- AlN (aluminium nitride), boron replacing aluminum next to lithium replacing aluminum (B_Al–Li_Al), charge state -2: r²SCAN (remark: such values missed their lab check) initial-state N 1s core-level shift ΔEB with respect to the perfect crystal for the atom at 3.4 Å from the defect centre -1.99 eV